Simulation summary

Fe_Cu (site 2 of 2) in Ni2Ag2Cu2Al9 (P3m1) (1 in every 6 substituted) was studied in DFT-LDA, where its density of states within about 0.4 eV of the Fermi level equals 0.233 states/eV per atom.
Within DFT (r2SCAN), a neutral C interstitial in LaAuAs (P3m1) (27-atom cell, from the pure elements) is found to have a formation energy of 2.17 eV.
Within DFT-LDA, NiO2 (R-3m) is found to have a mean electron effective mass of 0.88 m_e.
Neutral V_Mo (next to 12 Fe and 4 Mo) in ScMo3Fe8 (P3m1) (calculated in a cell of 36 atoms) was studied in DFT (PBEsol) (remark: doubtful), where its density of states within about 0.4 eV of the Fermi level equals 1.267 states/eV per atom, its spin polarisation near the Fermi level equals -2.15 %, its net spin moment of the cell equals 17.31 μB and its largest spin moment on one atom equals 1.227 μB.
Within DSH, In4GaAl3P8 (Pm) is found to have a calculated widest gap near the Fermi level of 2.082 eV and a calculated gap between filled and empty levels of 2.082 eV.
Within PET-OMat-S (machine-learned potential), Li substituting for Al (site 1 of 2) in D022 TiAl3 (I4/mmm) (1 in 27) is found to have a substitution energy of 0.85 eV.
Neutral Se_i in Pt4SSe5Te2 (P1) (calculated in a cell of 24 atoms) was studied in MS-PBEl, where its density of states within about 0.4 eV of the Fermi level equals 0.273 states/eV per atom.
a (101)-oriented Ti2Co surface (I4/mmm) (film 11.3 angstroms in thickness) was studied in DFT (r2SCAN), where its density of states within about 0.2 eV of the Fermi level equals 0.715 states/eV per atom, its spin polarisation near the Fermi level equals 1.06 % and its largest spin moment on one atom equals 1.140 μB.
Within DFT (r2SCAN), Mn substituting for Rh in ScRh2CoB (P4/mmm) (1 in 12) is found to have a density of states within about 0.4 eV of the Fermi level of 0.299 states/eV per atom, a spin polarisation near the Fermi level of -59.97 %, a net spin moment of the cell of 8.105 μB and a largest spin moment on one atom of 2.573 μB.
Mn2Al5Cd7 (C2) was studied in WC, where its net magnetic moment equals 0.34 μB/atom.
Within DFT (PBEsol), Ba substituting for La in NaLaC2O6 (Pmc21) (1 in 4) is found to have a calculated widest gap near the Fermi level of 4.194 eV and a calculated gap between filled and empty levels of 0.000 eV.
Within DFT (PBEsol), a (110)-oriented Ti8N3O2 surface (C2/m) (film 15.1 angstroms in thickness) is found to have a work function of 3.59 eV.
Within hybrid DFT (HSE06), a (110)-oriented magnesium acetylide surface (P4_2/mnm) (film 5.5 angstroms in thickness) is found to have a surface energy of 0.74 J/m2.
A neutral O vacancy (site 1 of 3) in a sheet of PdN2O6 (36-atom cell) was studied in vdW-DF3-opt2 (remark: doubtful: it relaxed to a cell whose proportions differ from the given one's by over 8%), where its ionization energy equals 7.26 eV.
Within optPBE-vdW, a (11-20) film of MgZn3Te4 (about 11 Å thick) is found to have an electron affinity of 3.54 eV.
Ti2Cu2Al11Ga (C2/m) (mid pair) was studied in DFT (r2SCAN) (remark: doubtful: the cells may differ in a second way, such as a distortion that only some of them made, so their differences needn't come from the stated change), where its interaction energy of the pair (negative for attraction) equals 0.055 eV.
Neutral V_O in Ra2LaOsO6 (Fm-3m) (30-atom host supercell, chemical potentials taken from the elemental phases) was studied in hybrid DFT (HSE06) (remark: not the ground state; doubtful: it includes the strain energy of another functional's geometry), where its formation energy equals 5.16 eV.
B2 nickel monoaluminide (Pm-3m) was studied in GAM, where its density of states within about 0.4 eV of the Fermi level equals 0.472 states/eV per atom.
Within hybrid DFT (HSE06), a neutral C interstitial in AlSnS2 (R-3m) (28-atom cell, from the pure elements) (remark: doubtful: it includes the strain energy of another functional's geometry) is found to have a formation energy of 2.64 eV.
In_Hf in Hf3Zn3N (Fd-3m) (1 in every 12 substituted) was studied in r2SCAN+SOC (remark: doubtful: it includes the strain energy of another functional's geometry), where its substitution energy equals 2.35 eV.
Within r2SCAN+D3(BJ)-ATM, P substituting for N (site 1 of 4) in Sc7AlN8 (Pmmm) (1 in 16) is found to have a substitution energy of 3.25 eV.
The (110) surface of TiMn2Al (Fm-3m) (10.4 Å film) was studied in DFT (r2SCAN) (remark: doubtful), where its work function equals 4.27 eV.
Within DFT-LDA, neutral V_Te in tellurium tetrabromide (P-1) (Br-rich environment, 30 atoms per supercell) (remark: doubtful: it includes the strain energy of another functional's geometry) is found to have a formation energy of -1.24 eV.
a (11-20)-oriented Y2SnC surface (P6_3/mmc) (film 7.2 angstroms in thickness) was studied in DFT-LDA, where its work function equals 2.57 eV.